cubic CaPd2Ga (Fm-3m) was studied in r²SCAN, where its net spin moment equals 0.00 μB/atom.
Within GGA-PBEsol, rhombohedral PbBi2S4 (R-3m) is found to have a volumetric mass density of 6.82 g/cm^3. Experiment gives PbBi2S4 (galenabismuthite, Pnma) a density of 7.04 g/cm³ (298 K, specific gravity).
Within phonons at Γ and the response to a field (r2SCAN+rVV10), 3R-zirconium dichloride (temperature: 600, carriers: holes, doping: 20) is found to have an AMSET input static dielectric constant ε_0 of 9.2 and an effective POP energy of 39 meV.
Within r²SCAN, tetragonal Ba2Au3Ge5 (P4mm) is found to have a volumetric mass density of 8.91 g/cm^3, a cohesive energy (E_coh) of 3.85 eV atom⁻¹ and a D(E_F) of 0.348 per eV per atom.